DFT results

crystal & case & functional & remark & initial-state In 3d core-level binding energy shift relative to the pristine crystal for an atom 1.7 Å from the defect center [eV] & mean initial-state In 3d binding energy shift of 2 atoms at 3.0 Å from the defect centre, relative to the pristine crystal [eV] & mean initial-state In 3d binding energy shift of 2 atoms at 3.1 Å from the defect centre, relative to the pristine crystal [eV] & mean initial-state P 2p binding energy shift of 2 atoms at 3.4 Å from the defect centre, relative to the pristine crystal [eV] & initial-state In 3d core-level binding energy shift relative to the pristine crystal for an atom 4.1 Å from the defect center [eV] & initial-state In 3d core-level binding energy shift relative to the pristine crystal for an atom 4.3 Å from the defect center [eV] \\
\hline
InP (indium monophosphide) & O-C pair ($\mathrm{O_{P}}$–$\mathrm{C_{P}}$), net charge 0 e & r²SCAN & such values missed their lab check, which had only other elements; one k-point can split like atoms by about 0.3 eV & 0.34 & 0.44 & -0.24 & 0.01 & 0.49 & -0.17 \\